First-principles data

ZrSi₂N₄ (Pm), uniaxial strain ε = +2% along [100] / BLYP / theoretical energy band gap 2.14 eV